amorphous SiO2 surface bearing 4.1 OH groups per nm², reaction APTES → SiC9H23NO3(H)* (in which the surface's O-H bond parts, with what it took from the surface in brackets; APTES = (3-aminopropyl)triethoxysilane), at a gas pressure of 10 Pa, in a 1.45 nm² simulation cell / transition-state theory on HSE06-D3(BJ)//r2SCAN+rVV10 (remark: r2SCAN+rVV10 missed its lab check on sticking probabilities; no saddle was found; one patch of a glass that a learned potential made; the slab has a lower form) / log10 of the forward rate per site in s⁻¹ at 250 °C, ignoring the reverse reaction 4.2